Simulation summary

formula  case  functional  remark  mean F-La ICOHP (added F bonded to 4 La, with at least one of those over 0.6 Å above it) [eV]  mean F-La bond order ICOBI (added F bonded to 4 La, with at least one of those over 0.6 Å above it)
fluorinated h-La2O3(0001) with F, rearranged, at 0.8 adsorbed HF per nm²  1.20 nm² surface cell  r²SCAN+rVV10  a rebuilt layer, which a real surface needn't reach; from a provisional projection  -2.20  0.24